Computed values

Task: estimate the r2SCAN+rVV10 shifted to the HSE06 gap result for C2H8Cl2N4NiS2 (Cc).
Answer: refractive index at 589 nm for light polarized along b 1.71, n(589 nm) nearly ⊥ ab 1.83 and n (λ = 589 nm, E at 5° to a) 1.90

Q: What does DFT (r2SCAN) give for Y5HfZn6 (Immm)?
A: The calculated energy band gap is 0.00 eV.

Task: estimate the r2SCAN+rVV10 result for AuIrTe4 (P2/m).
Answer: ⟨q_Bader⟩(Au) -0.28 e, ⟨q_Bader⟩(Ir) -0.36 e and ⟨q_Bader⟩(Te) 0.16 e

Q: What does DFT (r2SCAN) give for ScCuAu4 (P4/mmm)?
A: The CIE L* is 76, the color coordinate a* is 0.00, the colour coordinate b* is 1 and the CIELAB chroma C* is 1.

Task: estimate the DFT (r2SCAN) result for barium hexafluoroplumbate (R-3m).
Answer: principal EFG component Vzz at the F site 12.9 ×10²¹ V/m² and F-site field-gradient asymmetry parameter 0.29

Task: estimate the hybrid DFT (HSE06) result for AgMn7O12 (Im-3).
Answer: maximum absolute site-projected moment within Mn spheres 3.40 μ_B

Q: What does hybrid DFT (HSE06) give for Sr2HgI4 (R-3m)?
A: The calculated energy band gap is 4.06 eV.

Q: What does r2SCAN+rVV10 give for LiAsF6·3H2O (P6_3mc)?
A: The band gap pressure coefficient is -147 meV/GPa, the calculated change in band gap per unit volumetric strain is 3.39 eV, the calculated aV (lowest direct gap) is 3.34 eV and the bulk modulus B is 23.0 GPa.